amorphous CaMgSi2O6, reaction Si-O + NH3 → Si-NH2 + H-O of one molecule with one Si-O bond, at one 1.68 Å bond picked as typical, with the attacked Si bonded to 4 O, and the leaving O to 2 Si and 1 Ca at angles of 89° and 124° to the bond by transition-state theory on r2SCAN+rVV10 (remark: not checked against measurements; a learned potential made the glass; other bonds change too; the highest of 2 saddles; includes the molecule's move from another atom, where it may react more easily; rough, as the saddle's unstable mode wasn't resolved; no tunnelling or back reaction) -> log10(A/s⁻¹) at 25 °C (ZPE term included in A) 13.1, log10(A/s⁻¹) at 400 °C (ZPE term included in A) 12.9, log10(A/s⁻¹) at 900 °C (ZPE term included in A) 12.8
gas-phase abstraction Hf(N(CH3)2)4 + CH3 → Hf(CH3NCH2)(N(CH3)2)3 + CH4 by PBE0-D3(BJ)//ωB97X-D3(BJ) (remark: the same calculation in ωB97M-V missed its lab check on activation energies) -> activation enthalpy ΔH‡ at 298 K for the doublet pathway from isolated reactants 15.7 kJ mol⁻¹
gas-phase abstraction Mo((CH3)3CN)2Cl2 + CH3 → Mo(CH3C(CH2)(CH3)N)((CH3)3CN)Cl2 + CH4 by PW6B95-D3(BJ)//ωB97X-D3(BJ) (remark: the same calculation in ωB97M-V missed its lab check on transition metals' reaction enthalpies; a species has a lower, rearranged form) -> enthalpy change from reactants to products at 298 K -13.9 kJ mol⁻¹
α-alumina, Al-site Ga neighboring O-site N, lowest-energy configuration for each charge state by r2SCAN (remark: the spin is unsure; not checked against measurements) -> (+1/0) thermodynamic transition level above the valence band edge 0.34 eV, pressure derivative of the (+1/0) level position above the valence-band maximum -9 meV/GPa, pressure dependence of the (+1/0) level depth below E_C, d(E_C − E_T)/dP 58 meV/GPa
monoclinic hafnium oxide (P21/c), Hf-site vanadium, charge -2, spin 3/2, about C1 symmetry, nucleus: V with 6 O at 2.04 to 2.29 Å, part of the defect and with the most spin by HSE06 (remark: transition-metal guests' couplings missed their lab check; the orbital term is left out, and may be large) -> isotropic ⁵¹V hyperfine coupling constant -146 MHz, dipolar ⁵¹V hyperfine coupling T (A∥ = a_iso + 2T) 5.27 MHz
Se-doped AlN (P63mc, 2.78% of N sites substituted, 1.3×10²¹ cm⁻³), periodic charge-neutral dopants, lattice of the undoped crystal from r2SCAN, site point group m, no spin-orbit coupling by r2SCAN (remark: not checked against measurements) -> total magnetization per dopant atom 1 Bohr magnetons, atom-resolved magnetic moment M(Se) 0.00 Bohr magnetons, spin moment on the atoms adjacent to Se 0.12 Bohr magnetons
Rh(100) slab with adsorbed atomic C by rev-vdW-DF2 -> net Bader charge of the adsorbate -0.55 e, ΔWF on adsorption, 1.16 nm² per adsorbate 0.05 eV, wavenumber of the stiffest harmonic adsorbate mode 532 cm-1
Si(110) with a single hydrogen atom chemisorbed on each first-layer silicon atom, etch step Cl2(g) → Cl (on the site's neighbour Si) + Cl (on the site's own Si), with the surface's Si-Si parted (the first reaction of Cl2 near the Si-Si back bond of (*Si)(*SiH)2SiH), 1.25 nm² supercell by r2SCAN+rVV10 (remark: this method missed its lab check on barriers; another bond may react more easily) -> energy barrier from the adsorbed reactants to the transition state 0.59 eV, transition-state energy minus the sum of the isolated reactant energies 0.37 eV, reverse barrier 2.95 eV, overall reaction barrier, taken as the greatest climb from any state to one after it 0.59 eV
InGaZnO4 in the amorphous phase, Ga atom (bonded to 4 O; 3.41 Å from the defect) at an O vacancy with one H 2.4 Å away (charge -1; as H on metal; the missing O was bonded to 3 In and 1 Ga; the metals nearest to the vacant site are Ga at 1.4 Å, In at 1.9 Å, In at 2.1 Å, In at 2.5 Å and Ga at 3.4 Å) by r2SCAN (remark: such values missed their lab check; a learned potential made the glass; it may ionize in a larger cell; metals trap two of the electrons, and in HSE06 such forms are almost never as stable as charge +1) -> ⁷¹Ga quadrupole coupling constant (C_Q) 15.5 MHz, quadrupolar asymmetry 0.59
Ru(0001) slab with H adatoms in threefold fcc sites at full monolayer coverage, C atom (in C8H22N2Si; bonded to 3 C and N; C-C 1.52 to 1.53 Å, C-N 1.54 Å) of reacted SiH2(NHtBu)2 (turned into C8H23N2Si (with H from the slab, on Ru)), adsorption density 0.63 nm⁻² by r2SCAN ΔSCF on r2SCAN+rVV10 geometries (remark: not checked against measurements; other products may be lower; the hole is probably overscreened in this small cell; a charge-transfer final state, so the main line may lie higher) -> core-level C 1s binding-energy shift (relative to C bonded to N and 3 C in gaseous SiH2(NHtBu)2, after adding the adsorbate-free surface's work function) 0.88 eV, final-state (screening) part of the C 1s shift (relative to C bonded to N and 3 C in gaseous SiH2(NHtBu)2, after adding the adsorbate-free surface's work function) -1.55 eV
zinc-blende InP (F-43m), Hf on In's site, in its lowest form at each charge by DD-r2SCAN -> elastic dipole P at charge +1, Fermi level at the valence band maximum, with P_ij = P δ_ij (positive for expansion of the host) 1.0 eV
iridium (Fm-3m), cleavage along a (111) plane doped with Cu at Ir sites, Cu coverage 3.91 atoms nm⁻² or 1 per 4 primitive 1×1 cells, no net cell charge, cleavage through a 2.22 Å interlayer gap by r2SCAN+rVV10 on r2SCAN geometries (remark: the same calculation in r2SCAN missed its lab check) -> change in relaxed cleavage energy per copper atom (energy of segregation from the crystal to the cleaved surface, negative means embrittlement) -0.23 eV, relative change in relaxed work of separation with respect to the pure crystal -2.5 %
Sn-doped polar orthorhombic HfO2 (Pca2₁) with Sn on 6.25% of cation sites, on a (001) polar-phase template at +2% epitaxial strain, in its own energetically favored orientation, one Hf30Sn2O64 quasirandom configuration by HSE06 on r2SCAN+rVV10 geometries (remark: not checked against measurements) -> computed energy gap (counting any defect levels) 5.64 eV
wurtzite AlN(0001) thin-film capacitor with its top and bottom Al(111) electrodes shorted together, 8 cation planes thick, fcc Al strained to fit the film, abrupt single-domain model, polarized from bottom to top, with one N vacancy in the layer of cation plane 7 from the bottom, one per 58 Å², neutral cell, planes counted from the interface that the polarization points away from by r2SCAN+rVV10 (remark: not checked against measurements; an electrode reconstructed) -> change in band position relative to the Fermi level in cation plane 1 on introducing the defect -0.13 eV, change in band position relative to the Fermi level in cation plane 2 on introducing the defect -0.25 eV, change in band position relative to the Fermi level in cation plane 3 on introducing the defect -0.38 eV, change in band position relative to the Fermi level in cation plane 4 on introducing the defect -0.50 eV, change in band position relative to the Fermi level in cation plane 5 on introducing the defect -0.64 eV, change in band position relative to the Fermi level in cation plane 6 on introducing the defect -0.77 eV
chromium at the coincidence-lattice interface between Ru(0001) and the O-terminated (0001) face of α-quartz SiO2, interfacial solute density of one atom per 0.82 nm², 13:4 surface cells in coincidence at 13.9°, SiO2 side strained by -0.9% and -0.9% by PBEsol (remark: the same calculation in r2SCAN missed its lab check; an idealized interface, with no sites tried inside the SiO2; the fracture surfaces are metastable; the bare oxygen-rich face may have a lower form) -> solute-induced change in the work of separation per solute atom in the Rice-Wang model, solute on the Ru side after fracture (negative = embrittling) 0.56 eV
amorphous In-Ga-Zn oxide (In:Ga:Zn = 4:2:3), O atom (bonded to 3 In and 1 Zn; 3.06 Å from the defect) at an O vacancy (charge +2; the missing O was bonded to 2 In, 1 Ga and 1 Zn; nearest metals In at 2.1 Å, Zn at 2.3 Å, Ga at 2.5 Å, In at 2.7 Å and In at 3.4 Å) by r2SCAN (remark: such values missed their lab check; a learned potential made the glass) -> C_Q(¹⁷O) 2.40 MHz, quadrupolar asymmetry 0.74
water attack on SiH(SiH3)2-H (a cluster analogue of silicon) with Si–H bond rupture in aqueous media, model with 6 extra explicit waters, reacting associatively in pure water by B3LYP-D4/C-PCM (remark: this method missed its lab check) -> free energy difference at 25 °C between the two points that fix the ωB97M-V barrier (upper minus lower) 123.3 kJ mol⁻¹
Se on S's site beside a vacancy of S across the layer in free-standing monolayer 2H-WS2 by rev-vdW-DF2 (remark: a lower bound, as the guest's own compounds aren't counted; not checked against measurements) -> neutral-state formation energy at W-rich chemical potentials, with solid selenium as the Se source 1.01 eV, neutral-state formation energy at S-rich chemical potentials, with solid selenium as the Se source 3.50 eV
amorphous multicomponent oxide with In, Ga and Zn cations in a mole ratio of 3:1:2, In atom (bonded to 5 O; 3.95 Å from the defect) at interstitial H (charge -1; as a hydroxyl; nearest metals Ga at 2.4 Å, Ga at 2.5 Å, In at 2.6 Å, In at 2.7 Å and Zn at 3.2 Å) by LAK on r2SCAN geometries (remark: such values missed their lab check, which had only other elements; a learned potential made the glass; it may ionize in a larger cell; metals trap two of the electrons, and in HSE06 such forms are almost never as stable as charge +1) -> nuclear quadrupole interaction constant C_Q(¹¹⁵In) -82 MHz
ordered Mg0.5Zn0.5O (Pmc21), Mg-site Pb, ordered alloy, elemental reference states for all atomic chemical potentials by HSE06 (remark: not checked against measurements) -> formation energy for E_F in the middle of the band gap 4.75 eV, equilibrium charge state for a mid-gap Fermi level 1 e, formation energy at the VBM for charge state +2 1.30 eV, formation energy at the VBM for charge state +1 2.82 eV, formation energy at the VBM for charge state 0 4.82 eV
rutile SnO2(110) hydroxylated to 4.7 terminal OH and 4.7 bridging OH per nm², O atom (in HO2; bonded to O, and to Sn of the surface; accepting an H bond from O) of the adsorbed product of the step OH* + H2O2 → OOH* + H2O, adsorption density 0.78 nm⁻² by r2SCAN on r2SCAN+rVV10 geometries (remark: the product may have lower forms) -> Bader charge on O in the ground state -0.61 e, QTAIM charge of O in the presence of the core hole, including the hole's charge -0.30 e, increase in the adsorbate's Bader electron population with the core hole (an overestimate of the charge transfer) 0.36
cobalt (P63/mmc), self-supporting film (orientation (0001), thickness 2.38 nm), thickness of 12 atomic planes by r2SCAN on rescaled PBEsol geometries (remark: not checked against measurements) -> per-atom excess energy E_exc vs. bulk (0 K) 0.120 eV atom⁻¹, surface excess energy based on nominal area at 0 K 2.18 J/m²
the gas-phase dissociative ionization e⁻ + Y(NH2)(OEt)2 → Y(NH2)(OEt) + OEt⁺ (rearranged) + 2 e⁻ by CCSD(T)//ωB97X-D3(BJ) (remark: not checked against measurements) -> 0 K thermochemical threshold energy 11.22 eV
Ti-terminated TiN(111) surface, free of adsorbates, etch step O2(g) → 2 O (each on 3 Ti) (O2 breaking its O-O bond), surface unit cell of 0.93 nm² by RPBE//r2SCAN+rVV10 (remark: not checked against measurements; its electronic state is in doubt; r2SCAN+rVV10's magnetism here may be an artefact) -> reaction energy relative to the separated reactants -10.17 eV